Calculated properties

crystal	symmetry	system	theory	remark	result
Gd$_8$IrTa$_7$O$_{32}$	C2, No. 5	-	r2SCAN	-	theoretical electronic band gap 0.60 eV
Cs$_2$RbMg$_3$F$_9$	R$\bar{3}$m, No. 166	-	r²SCAN+rVV10	-	bulk modulus B 53 GPa
In$_2$PbP$_2$(0001) surface	P6$_3$/mmc, No. 194	-	r²SCAN+rVV10	-	surface formation energy 0.62 J/m²
Sr$_7$LaCu$_4$(CO$_4$)(AsO$_4$)$_7$	Pm, No. 6	-	r²SCAN+U	-	theoretical electronic band gap 1.86 eV
CsInO$_2$(210) surface	Pna2$_1$, No. 33	-	r2SCAN	perhaps lowered by a distortion	surface formation energy 0.71 J/m²
MgZnO2	I41/amd	-	r2SCAN	-	theoretical density 5.31 g cm⁻³; formation energy ΔE$_{cp}$ relative to the most competing phases 46 meV per atom; cohesive energy 4.47 eV per atom
Co$_6$InSnC$_2$	Fm$\bar{3}$m, No. 225	-	r2SCAN	-	shear modulus μ 106 GPa; E 270 GPa
Hf3Zn3N	Fd-3m	partner: Ag(111)	r2SCAN	-	r2SCAN work of adhesion to Ag(111) 2.12 J/m²